We ran transition-state theory on rev-vdW-DF2//r2SCAN+rVV10 on the reaction O-H* + RuCp2 → O-Ru(C5H5)* + CpH (RuCp2 = bis(cyclopentadienyl)ruthenium) on amorphous MoO3 with an OH density of 4.1 nm⁻², as a model of native Mo oxide (1.46 nm² slab cell, gas phase at 10 Pa) (remark: this method missed its lab check on sticking probabilities; a structure isn't fully relaxed; an electron probably moves on adsorption; an upper limit; from a constrained structure, not a true saddle; its electronic state is in doubt; one patch of a glass that a learned potential made; the adsorbed molecule is an ion; with estimated vibrations) and found that its log10(net TOF / s⁻¹) at 150 °C, without competing reactions is -14.8, its log10(net TOF / s⁻¹) at 250 °C, without competing reactions is -12.1, its log10(net TOF / s⁻¹) at 350 °C, without competing reactions is -10.1 and its log10(net TOF / s⁻¹) at 450 °C, without competing reactions is -8.7.